First-principles data

Within r2SCAN ΔSCF, the point defect Se_O in monoclinic zirconia (charge 0, on the O site with 3 Zr at 2.05 to 2.16 Å, atom: Zr with 7 O at 2.05 to 2.32 Å and 1 Se at 3.39 Å, 3.4 Å from the defect) (remark: such values missed their lab check, which had only other elements) is found to have a core-level Zr 3d binding-energy shift (relative to the perfect crystal) of 0.14 eV, an initial-state part of the Zr 3d shift (relative to the perfect crystal) of 0.19 eV and a final-state (screening) part of the Zr 3d shift (relative to the perfect crystal) of -0.05 eV. The Oᵢ–Hᵢ pair in HZO [Pc, No. 7] (polar orthorhombic phase, Hf and Zr in alternate (001) planes, charge -3, atom: Zr with 1 H at 1.93 Å and 8 O at 2.06 to 2.76 Å, 1.9 Å from the defect) was studied in PBEsol ΔSCF on r2SCAN geometries (remark: such values missed their lab check, which had only other elements), where its core-level Zr 3d binding-energy shift (relative to the perfect crystal) equals -0.78 eV.